{"compound": "LiRh2Ge", "space_group": "Fm-3m", "system": "fixed LiCu2Ge cell", "method": "r2SCAN meta-GGA", "mean distance to the nearest neighbour [Å]": 2.526, "mean distance from the Rh site to its 8 nearest neighbours [Å]": 2.526}
{"compound": "AgHg2GaTe4", "space_group": "I-42m", "system": "under biaxial strain of -1.2% in the (001) plane", "method": "PBEsol+D3", "volume [Å³/atom]": 30.8}
{"compound": "YAgTeSe", "space_group": "Cmm2", "method": "GGA-PBEsol", "transverse speed of sound in a polycrystal [km/s]": 1.925, "elastic Debye temperature [K]": 216.9}
{"compound": "Ba2LaSbO6", "space_group": "Fm-3m", "method": "GGA-PBEsol", "lowest optical phonon at the zone centre (negative if imaginary) [cm⁻¹]": -123.2, "mean electronic relative permittivity": 4.389, "long-wavelength refractive index (mean over directions)": 2.095, "birefringence (extraordinary less ordinary index)": 0.000}